Within r²SCAN, ScZr3Sn2C2 (space group P3m1, no. 156) is found to have an unscreened intraband plasma energy of 4.14 eV, a lowest unscreened intraband plasma energy over electric-field directions of 2.57 eV, a lowest plasmon energy of 15.97 eV, a solar absorptance of an opaque sample of 47 %, a visible light transmittance of a 10 nm film of 25 % and a spectral width of the hyperbolic regime of 0.00 eV.

Within r²SCAN+rVV10, CsNaLaCl5 (space group C2/c, no. 15) is found to have a computed energy gap of 5.14 eV.